When interstitial H (charge -1; 0.5 Å into the amorphous SiO2 from the interface; nearest its centre are H at 0.0 Å, Hf at 1.8 Å and O at 2.6 Å) in a stack of a-Hf0.5Zr0.5O2/a-SiO2 stack is calculated with PBEsol on HSE06 geometries (remark: atoms' shifts narrowly missed their lab check; one small model of the interface; includes a wider rearrangement of the stack), the defect-induced Hf 4f core-level binding-energy shift without final-state effects, for an individual atom 1.8 Å from the defect centre is -0.22 eV, the change in O 1s binding energy on introducing the defect (initial-state model, single-atom value, 3rd highest among 3 kinds of site 2.6 Å from the defect centre) is -0.30 eV, the initial-state ΔBE(O 1s) due to the defect (single atom, 2nd highest ΔBE of 3 site types 2.6 Å from defect center) is -0.04 eV, the initial-state O 1s core-level shift (CLS) in binding energy due to the defect for a single atom at 2.6 Å from its centre (highest in value of 3 inequivalent sites there) is 0.65 eV, the defect-induced O 1s core-level binding-energy shift without final-state effects, for an individual atom 2.8 Å from the defect centre is -0.20 eV and the defect-induced Si 2p core-level binding-energy shift without final-state effects, for an individual atom 2.9 Å from the defect centre is -0.31 eV. We ran PBEsol on HSE06 geometries on an O vacancy (charge -2; spin moment 2 μB; 5.1 Å into the amorphous HfO2 from the interface; nearest its centre are Hf at 1.9 Å, Hf at 2.2 Å and Hf at 2.2 Å) in a stack of a-HfO2/a-Al2O3 stack (remark: atoms' shifts narrowly missed their lab check; one small model of the interface; includes a wider rearrangement of the stack) and found that its defect-induced Hf 4f core-level binding-energy shift without final-state effects, for an individual atom 1.9 Å from the defect centre is -0.82 eV, its initial-state Hf 4f BE shift due to the defect for the atom with the lower of 2 distinct values 2.2 Å from its center is -0.83 eV, its initial-state Hf 4f BE shift due to the defect for the atom with the higher of 2 distinct values 2.2 Å from its center is -0.50 eV, its defect-induced Hf 4f core-level binding-energy shift without final-state effects, for an individual atom 2.5 Å from the defect centre is -0.88 eV, its mean defect-induced chemical shift of the oxygen 1s binding energy (initial state, 2 atoms at 2.6 Å from the defect centre) is -0.12 eV and its initial-state O 1s BE shift due to the defect for the atom with the lower of 2 distinct values 2.7 Å from its center is -0.08 eV.